At the r2SCAN+D3(BJ) level, Nb3Te2 (I4/mmm, no. 139) shows a density of states within about 0.2 eV of the Fermi energy of 0.468 states/eV per atom.

At the MS1 level, Fe3PtPd2 (Cmmm, no. 65) shows a density of states within about 0.2 eV of the Fermi energy of 0.598 states/eV per atom, a spin polarization near the Fermi level of -45.47 % and a highest spin magnetic moment among all atomic sites of 3.133 μ_B.

At the r2SCAN level, SrGa2H2 (P-3m1, no. 164) shows a density of states within about 0.2 eV of the Fermi energy of 0.036 states/eV per atom.

According to r2SCAN, ScTiP2 (I41/amd) has a density of states within about 0.2 eV of the Fermi energy of 0.442 states/eV per atom.

According to optB88-vdW, Ca4CdAs (P4/mmm, no. 123) has a density of states within about 0.2 eV of the Fermi energy of 0.477 states/eV per atom.

According to LDA (VWN), TiNbV4 (F-43m) has a density of states within about 0.2 eV of the Fermi energy of 1.840 states/eV per atom.

At the HISS level, NiAs-type NbS (+1% [1-100] uniaxial strain) shows a density of states within about 0.2 eV of the Fermi energy of 0.480 states/eV per atom, an average Fermi velocity of 7.519 10⁵ m/s, an energy relative to the unstrained structure of 1.033 meV atom⁻¹ and a stress along the uniaxial loading direction (positive for tension) of 2.221 GPa.

According to HSE06, RhPdCuAl (F-43m, no. 216) (ε_biax = +3% in the (111) plane) has a density of states within about 0.2 eV of the Fermi energy of 0.160 states/eV per atom, an average Fermi velocity of 10.06 10⁵ m/s, an energy relative to the unstrained structure of 23.63 meV atom⁻¹ and a mean biaxial stress (tension positive) of 9.262 GPa.

At the TM level, beta-WB (Cmcm, no. 63) (+0.5% [001] uniaxial strain) shows a density of states within about 0.2 eV of the Fermi energy of 0.392 states/eV per atom, an average Fermi velocity of 6.684 10⁵ m/s, an energy relative to the unstrained structure of 0.314 meV atom⁻¹ and a stress along the uniaxial loading direction (positive for tension) of 2.097 GPa.

At the rVV10 level, TiSe2 (P63mc, no. 186) (ε_biax = +1.6% in the (0001) plane) shows a density of states within about 0.2 eV of the Fermi energy of 0.370 states/eV per atom, an energy relative to the unstrained structure of 4.447 meV atom⁻¹ and a mean biaxial stress (tension positive) of 1.932 GPa.

According to HSE06, TaPd (P4/nmm, no. 129) (-0.8% [100] uniaxial strain) has a density of states within about 0.2 eV of the Fermi energy of 0.362 states/eV per atom, an average Fermi velocity of 6.039 10⁵ m/s, an energy relative to the unstrained structure of 0.511 meV atom⁻¹ and a stress along the uniaxial loading direction (positive for tension) of -1.301 GPa.

At the LDA level, ordered TiS0.5SeTe0.5 (P3m1, no. 156) shows a density of states within about 0.2 eV of the Fermi energy of 0.362 states/eV per atom.

At the OFR2 level, Sc6Ga2N (Fm-3m, no. 225) (ε_biax = +1% in the (001) plane) shows a density of states within about 0.2 eV of the Fermi energy of 0.947 states/eV per atom.

According to LDA, MgScPt (Cmcm, no. 63) (ε_biax = -3% in the (001) plane) has a density of states within about 0.2 eV of the Fermi energy of 0.637 states/eV per atom.

At the HSE06 level, La2Ag3Ga (Cm, no. 8) shows a density of states within about 0.2 eV of the Fermi energy of 0.575 states/eV per atom.

At the LDA level, ZnPtAl5 (P4/mmm, no. 123) (lattice fixed to that of MgPtAl5) shows a density of states within about 0.2 eV of the Fermi energy of 0.376 states/eV per atom.

According to SG4, BaPdInZn2 (I4mm, no. 107) has a density of states within about 0.2 eV of the Fermi energy of 0.570 states/eV per atom.

At the PBEsol level, Hf2CSe (P63/mmc) shows a density of states within about 0.2 eV of the Fermi energy of 0.173 states/eV per atom, a polycrystalline shear modulus in the Voigt-Reuss-Hill approximation of 124.2 GPa, a VRH-averaged elastic modulus E of 301.0 GPa, a second-order elastic constant C11 of 313.9 GPa, a second-order elastic constant C12 of 85.65 GPa and a second-order elastic constant C13 of 109.8 GPa.

At the PBEsol level, ZrGe (Fm-3m, no. 225) shows a density of states within about 0.2 eV of the Fermi energy of 0.250 states/eV per atom, an average Fermi velocity of 4.722 10⁵ m/s, an isotropically averaged Drude plasma energy of 2.725 eV and a ρ_0λ averaged over transport directions of 34.18 10⁻¹⁶ Ω m².

At the AM05 level, TiAg2 (P4/nmm, no. 129) shows a density of states within about 0.2 eV of the Fermi energy of 0.551 states/eV per atom.

According to optB88-vdW, ordered TiTa2.5Nb0.5 (I4/mmm, no. 139) has a density of states within about 0.2 eV of the Fermi energy of 1.682 states/eV per atom.

According to r2SCAN, V3MoSi2 (Cmmm, no. 65) (lattice fixed to that of Ti3MoSi2) has a density of states within about 0.2 eV of the Fermi energy of 0.896 states/eV per atom.

At the r2SCAN level, Ni2C (Pnnm, no. 58) shows a density of states within about 0.2 eV of the Fermi energy of 0.237 states/eV per atom.

At the BEEF-vdW level, SrPt3P (I4mm) shows a density of states within about 0.2 eV of the Fermi energy of 0.765 states/eV per atom.

At the HSE06 level, Sc2Co3Ga (R-3m, no. 166) shows a density of states within about 0.2 eV of the Fermi energy of 0.458 states/eV per atom.

According to WC, Ti2InS (R3m, no. 160) has a density of states within about 0.2 eV of the Fermi energy of 0.820 states/eV per atom and an average Fermi velocity of 2.522 10⁵ m/s.

At the r2SCAN+rVV10 level, MnFe2Co3 (P4/mmm, no. 123) shows a density of states within about 0.2 eV of the Fermi energy of 0.180 states/eV per atom, a spin polarization near the Fermi level of 62.34 % and a highest spin magnetic moment among all atomic sites of 3.363 μ_B.

According to r2SCAN, FePdPt2 (P4/mmm, no. 123) (+1.5% [110] uniaxial strain) has a density of states within about 0.2 eV of the Fermi energy of 0.654 states/eV per atom, an average Fermi velocity of 3.925 10⁵ m/s, a highest spin magnetic moment among all atomic sites of 3.572 μ_B, an energy relative to the unstrained structure of 2.309 meV atom⁻¹ and a stress along the uniaxial loading direction (positive for tension) of 3.237 GPa.

According to HSE06, Ni7Zn (Fm-3m, no. 225) has a density of states within about 0.2 eV of the Fermi energy of 0.256 states/eV per atom, a spin polarization near the Fermi level of 5.21 % and a highest spin magnetic moment among all atomic sites of 1.089 μ_B.

According to HSEsol, BaPd2Si (R-3m, no. 166) (lattice fixed to that of BaPd2Ga) has a density of states within about 0.2 eV of the Fermi energy of 0.501 states/eV per atom and an average Fermi velocity of 6.529 10⁵ m/s.

At the LAK level, RhAl (P4/mmm, no. 123) shows a density of states within about 0.2 eV of the Fermi energy of 0.251 states/eV per atom, an average Fermi velocity of 5.565 10⁵ m/s, an isotropically averaged Drude plasma energy of 4.801 eV, a bare in-plane plasma frequency ω_p,ab of 4.805 eV, a Drude plasma energy ħω_p along the c axis of 4.792 eV and a ρ_0λ averaged over transport directions of 18.14 10⁻¹⁶ Ω m².

At the PBEsol level, Cu2NiAl3 (P4/mmm, no. 123) shows a density of states within about 0.2 eV of the Fermi energy of 0.227 states/eV per atom, an isotropically averaged Drude plasma energy of 6.487 eV, a bare in-plane plasma frequency ω_p,ab of 6.499 eV, a Drude plasma energy ħω_p along the c axis of 6.463 eV, a ρ_0λ averaged over transport directions of 11.75 10⁻¹⁶ Ω m² and an in-plane ρ_0 × λ (⊥ c) of 11.57 10⁻¹⁶ Ω m².